HSE06 run on corundum (Al2O3), substitutional Ca on the Al site (Ca_{Al}), charge 0, spin 1/2, about C1 symmetry, nucleus: Ca with 6 O at 2.08 to 2.31 Å, part of the defect, 2.15 Å from the atom with the most spin (remark: the isotropic part lacks core polarization) finished: principal ⁴³Ca hyperfine coupling smallest in magnitude = -7.77 MHz, intermediate-magnitude principal value of the ⁴³Ca hyperfine tensor = -7.79 MHz, ⁴³Ca principal hyperfine constant A3 (largest in magnitude) = -19.3 MHz
HSE06 run on cubic Y2O3 (space group Ia-3, #206), Ge-Ca pair (Ge_{Y}–Ca_{Y}), charge +1, spin 1/2, on the Y site with 6 O at a mean 2.28 Å and the Y site with 6 O at a mean 2.28 Å, about C1 symmetry, nucleus: Ca with 6 O at 2.32 to 2.60 Å, part of the defect, 2.38 Å from the atom with the most spin (remark: the isotropic part lacks core polarization) finished: principal ⁴³Ca hyperfine coupling smallest in magnitude = 2.47 MHz, intermediate-magnitude principal value of the ⁴³Ca hyperfine tensor = 2.80 MHz, ⁴³Ca principal hyperfine constant A3 (largest in magnitude) = 2.84 MHz